Task: estimate the r²SCAN result for Ca4CrN4 [P-1, triclinic].
Answer: mean Bader basin volume (Ca) 13.2 Å³, mean Bader basin volume (Cr) 9.2 Å³ and mean Bader basin volume (N) 18.4 Å³

Task: estimate the r2SCAN+U result for TaVO4 [C2/m].
Answer: mean Bader charge (Ta) 2.99 e, mean Bader charge (V) 2.01 e and mean Bader charge (O) -1.25 e